Computed values

Task: estimate the r²SCAN+rVV10 result for triclinic In24ReAs7Se24 (space group #1).
Answer: shear modulus 18 GPa and Young's modulus 46 GPa

Q: What does r²SCAN give for monoclinic Ni3PtGe4 (space group #11)?
A: The shear modulus is 68 GPa and the Young's modulus is 179 GPa.

Q: What does r²SCAN+U give for monoclinic Mn2VSbO6 (space group #14)?
A: The shear modulus is 84 GPa and the Young's modulus is 219 GPa.

Task: estimate the r²SCAN result for hexagonal Os2B3 (space group #194).
Answer: shear modulus 219 GPa and Young's modulus 545 GPa

Q: What does r²SCAN give for tetragonal Mg2WPd9 (space group #123)?
A: The shear modulus is 66 GPa and the Young's modulus is 175 GPa.

Q: What does r²SCAN give for rock-salt thorium monoarsenide?
A: The shear modulus is 51 GPa and the Young's modulus is 131 GPa.

Q: What does r²SCAN give for monoclinic Co4MnS8 (space group #12)?
A: The shear modulus is 45 GPa and the Young's modulus is 111 GPa.

Task: estimate the r²SCAN result for monoclinic Sc5SnTe5 (space group #12).
Answer: shear modulus 36 GPa and Young's modulus 88 GPa

Task: estimate the r²SCAN result for orthorhombic MgSnAsP (space group #24).
Answer: shear modulus 27 GPa and Young's modulus 71 GPa

Task: estimate the r²SCAN result for hexagonal Sc3Zr2Sb3 (space group #193).
Answer: shear modulus 50 GPa and Young's modulus 128 GPa

Task: estimate the r²SCAN+U result for cubic CaFe3Ti4O12 (space group #204).
Answer: shear modulus 113 GPa and Young's modulus 288 GPa

Q: What does r²SCAN+rVV10 give for trigonal La3N2 (space group #164)?
A: The shear modulus is 18 GPa and the Young's modulus is 48 GPa.

Q: What does r²SCAN+rVV10 give for eta-Hf3N2 (space group R-3m)?
A: The shear modulus is 154 GPa and the Young's modulus is 377 GPa.

As measured, MnF2 (rutile, P42/mnm) has a shear modulus of 31.65 GPa (300 K, Hill average of single-crystal constants, pulse ultrasonic).
Task: estimate the r²SCAN+U result for MnF2 (space group Pbcn).
Answer: shear modulus 25 GPa and Young's modulus 69 GPa

Task: estimate the r²SCAN+U result for CaNiVO(PO4)2 (space group Pnma).
Answer: shear modulus 51 GPa and Young's modulus 129 GPa

Task: estimate the PBEsol result for marcasite-type ruthenium dinitride.
Answer: shear modulus 187 GPa and Young's modulus 472 GPa

Q: What does r²SCAN give for monoclinic YRh3P2 (space group #12)?
A: The shear modulus is 80 GPa and the Young's modulus is 209 GPa.

Task: estimate the r²SCAN result for rhombohedral ZrFe3 (space group #166).
Answer: shear modulus 86 GPa and Young's modulus 217 GPa

Task: estimate the r²SCAN+rVV10 result for ReGa31Sb24As8 (space group Cm).
Answer: shear modulus 37 GPa and Young's modulus 91 GPa

Q: What does r²SCAN give for TiBi2 (space group I4/mcm)?
A: The shear modulus is 38 GPa and the Young's modulus is 98 GPa.

Task: estimate the r²SCAN result for tetragonal Fe7Al3 (space group #123).
Answer: shear modulus 56 GPa and Young's modulus 150 GPa

Task: estimate the r²SCAN result for Ga9Sb8N (space group P1).
Answer: shear modulus 34 GPa and Young's modulus 84 GPa

Task: estimate the r²SCAN result for hexagonal HfMn6GaGe5 (space group #187).
Answer: shear modulus 105 GPa and Young's modulus 254 GPa

Q: What does r²SCAN give for Na5AgO4 (space group C2/m)?
A: The shear modulus is 24 GPa and the Young's modulus is 63 GPa.

Q: What does r²SCAN give for orthorhombic Cs2Sn2O3 (space group #62)?
A: The shear modulus is 8 GPa and the Young's modulus is 20 GPa.

Task: estimate the r²SCAN+rVV10 result for BiCuTe2 (space group Pnma).
Answer: shear modulus 19 GPa and Young's modulus 49 GPa

Task: estimate the r²SCAN result for SrCaSiO4 (space group Pnma).
Answer: shear modulus 44 GPa and Young's modulus 113 GPa

Task: estimate the r²SCAN+rVV10 result for tetragonal Ag2MgSnS4 (space group #82).
Answer: shear modulus 13 GPa and Young's modulus 37 GPa

Q: What does r²SCAN+rVV10 give for tetragonal MgCd4Se5 (space group #82)?
A: The shear modulus is 15 GPa and the Young's modulus is 41 GPa.

Q: What does r²SCAN give for cubic ZrNb3C4 (space group #221)?
A: The shear modulus is 207 GPa and the Young's modulus is 502 GPa.

Q: What does r²SCAN+rVV10 give for tetragonal In4SbS3 (space group #139)?
A: The shear modulus is 27 GPa and the Young's modulus is 71 GPa.

Q: What does r²SCAN give for orthorhombic TiNb12Sn3 (space group #47)?
A: The shear modulus is 57 GPa and the Young's modulus is 155 GPa.